Simulation summary

Task: estimate the MEAM (force field) result for rhombohedral Co$_{3}$Fe$_{2}$Mn$_{2}$ (R3m).
Answer: wavenumber of the lowest-lying optical phonon at the Brillouin zone centre (negative if imaginary) 55.68 cm^-1

Task: estimate the SevenNet-0 (machine-learned potential) result for PtCu2Al3 (P4/mmm).
Answer: wavenumber of the lowest-lying optical phonon at the Brillouin zone centre (negative if imaginary) 59.07 cm^-1

Q: What does SevenNet-0+D3(BJ) (machine-learned potential) give for monoclinic As$_{2}$STe$_{2}$ (P2/m)?
A: The wavenumber of the lowest-lying optical phonon at the Brillouin zone centre (negative if imaginary) is -50.22 cm^-1.

Q: What does MACE-MPA-0 (machine-learned potential) give for monoclinic WVO$_{5}$ (C2/c) (remark: doubtful: it relaxed to a cell whose proportions differ from the given one's by over 8%)?
A: The wavenumber of the lowest-lying optical phonon at the Brillouin zone centre (negative if imaginary) is -150.6 cm^-1.

Task: estimate the EAM (force field) result for trigonal Pd$_{7}$Co$_{2}$ (P$\bar{3}$1m).
Answer: wavenumber of the lowest-lying optical phonon at the Brillouin zone centre (negative if imaginary) 78.40 cm^-1

Q: What does MACE-MPA-0 (machine-learned potential) give for monoclinic PtZnLa$_{2}$O$_{6}$ (C2/m)?
A: The wavenumber of the lowest-lying optical phonon at the Brillouin zone centre (negative if imaginary) is 84.94 cm^-1.

Task: estimate the SevenNet-l3i5 (machine-learned potential) result for CoFeAl (I4mm) (remark: doubtful: it relaxed to a cell whose proportions differ from the given one's by over 8%).
Answer: wavenumber of the lowest-lying optical phonon at the Brillouin zone centre (negative if imaginary) 218.9 cm^-1

Task: estimate the PET-OMat-S (machine-learned potential) result for trigonal Cd$_{3}$Zn$_{3}$SSe$_{5}$ (P3m1).
Answer: wavenumber of the lowest-lying optical phonon at the Brillouin zone centre (negative if imaginary) 25.19 cm^-1

Q: What does MACE-MPA-0+D3(BJ) (machine-learned potential) give for Sn2PtS3Se3 (P3m1)?
A: The wavenumber of the lowest-lying optical phonon at the Brillouin zone centre (negative if imaginary) is 21.01 cm^-1.

Q: What does MACE-MPA-0 (machine-learned potential) give for Rb4IrS4 (C2/m) (remark: not the ground state)?
A: The wavenumber of the lowest-lying optical phonon at the Brillouin zone centre (negative if imaginary) is 19.06 cm^-1.

Q: What does EAM (force field) give for Ti2Co4Al3 (P-3m1)?
A: The wavenumber of the lowest-lying optical phonon at the Brillouin zone centre (negative if imaginary) is 64.10 cm^-1.

Task: estimate the SevenNet-l3i5 (machine-learned potential) result for cubic PtNiNb$_{6}$ (Pm$\bar{3}$).
Answer: wavenumber of the lowest-lying optical phonon at the Brillouin zone centre (negative if imaginary) 77.30 cm^-1

Q: What does SevenNet-0 (machine-learned potential) give for orthorhombic BaBF$_{5}$ (Pmn2$_{1}$)?
A: The wavenumber of the lowest-lying optical phonon at the Brillouin zone centre (negative if imaginary) is 23.96 cm^-1.

Q: What does optPBE-vdW give for Ca2Ag5Al2 (P4/mmm)?
A: The wavenumber of the lowest-lying optical phonon at the Brillouin zone centre (negative if imaginary) is 31.76 cm^-1.

Task: estimate the MACE-MPA-0+D3(BJ) (machine-learned potential) result for orthorhombic Ag$_{2}$Cs$_{4}$AsP (Amm2).
Answer: wavenumber of the lowest-lying optical phonon at the Brillouin zone centre (negative if imaginary) 47.93 cm^-1

Task: estimate the LDA result for cubic Si$_{3}$Ge$_{5}$ (P$\bar{4}$3m).
Answer: wavenumber of the lowest-lying optical phonon at the Brillouin zone centre (negative if imaginary) 82.93 cm^-1

Task: estimate the GGA-PBEsol result for rhombohedral NiCa$_{4}$O$_{6}$ (R$\bar{3}$c).
Answer: wavenumber of the lowest-lying optical phonon at the Brillouin zone centre (negative if imaginary) 118.5 cm^-1

Q: What does r²SCAN give for orthorhombic CdCa$_{2}$Te$_{3}$ (Immm)?
A: The wavenumber of the lowest-lying optical phonon at the Brillouin zone centre (negative if imaginary) is -31.19 cm^-1.

Q: What does PET-OMAD-S (machine-learned potential) give for rhombohedral Sn$_{3}$CdS$_{4}$ (R$\bar{3}$m)?
A: The wavenumber of the lowest-lying optical phonon at the Brillouin zone centre (negative if imaginary) is 28.89 cm^-1.

Q: What does GGA-PBEsol give for cubic Ge$_{2}$SiN$_{4}$ (Fd$\bar{3}$m) ((001) in-plane biaxial strain of -2.25%, no out-of-plane cell relaxation)?
A: The wavenumber of the lowest-lying optical phonon at the Brillouin zone centre (negative if imaginary) is 144.0 cm^-1, the mean electronic dielectric constant ε$_{∞}$ is 6.081 and the zero-frequency electronic refractive index (directional average) is 2.466.

Task: estimate the MACE-MPA-0 (machine-learned potential) result for trigonal Ag$_{2}$Au$_{7}$ (P$\bar{3}$1m).
Answer: wavenumber of the lowest-lying optical phonon at the Brillouin zone centre (negative if imaginary) 42.58 cm^-1

Task: estimate the MACE-MPA-0 (machine-learned potential) result for tetragonal Au$_{8}$TaZr (P4/m).
Answer: wavenumber of the lowest-lying optical phonon at the Brillouin zone centre (negative if imaginary) 54.34 cm^-1

Q: What does HSE give for orthorhombic Rh$_{5}$Ta (Cmmm)?
A: The wavenumber of the lowest-lying optical phonon at the Brillouin zone centre (negative if imaginary) is 128.5 cm^-1.

Task: estimate the rVV10 result for triclinic C$_{9}$H$_{8}$INO$_{2}$S (P$\bar{1}$) (pressurized to 1.5 GPa).
Answer: wavenumber of the lowest-lying optical phonon at the Brillouin zone centre (negative if imaginary) 45.85 cm^-1

Task: estimate the SevenNet-l3i5 (machine-learned potential) result for TiNi4S4 (I-42m).
Answer: wavenumber of the lowest-lying optical phonon at the Brillouin zone centre (negative if imaginary) 52.65 cm^-1

Task: estimate the EAM (force field) result for FePt3Ni2 (Cmmm).
Answer: wavenumber of the lowest-lying optical phonon at the Brillouin zone centre (negative if imaginary) 98.12 cm^-1

Q: What does GGA-PBEsol give for tetragonal Na$_{2}$K$_{2}$PoSe (P4/nmm)?
A: The wavenumber of the lowest-lying optical phonon at the Brillouin zone centre (negative if imaginary) is 22.38 cm^-1.

Q: What does MACE-MPA-0 (machine-learned potential) give for tetragonal Ni$_{9}$SbSn$_{2}$ (P4/mmm)?
A: The wavenumber of the lowest-lying optical phonon at the Brillouin zone centre (negative if imaginary) is 83.96 cm^-1.

Task: estimate the GGA-PBEsol result for tetragonal ZnFeBa$_{2}$N (P4/mmm) (remark: not the ground state; doubtful).
Answer: wavenumber of the lowest-lying optical phonon at the Brillouin zone centre (negative if imaginary) 25.43 cm^-1

Q: What does LDA give for hexagonal ZrHf (P$\bar{6}$m2)?
A: The wavenumber of the lowest-lying optical phonon at the Brillouin zone centre (negative if imaginary) is 73.57 cm^-1.

Task: estimate the SevenNet-0 (machine-learned potential) result for orthorhombic VKHFI$_{2}$ (Pmmm).
Answer: wavenumber of the lowest-lying optical phonon at the Brillouin zone centre (negative if imaginary) 32.75 cm^-1

Task: estimate the SevenNet-0 (machine-learned potential) result for monoclinic Al$_{3}$Cu$_{8}$ (C2/m).
Answer: wavenumber of the lowest-lying optical phonon at the Brillouin zone centre (negative if imaginary) 65.71 cm^-1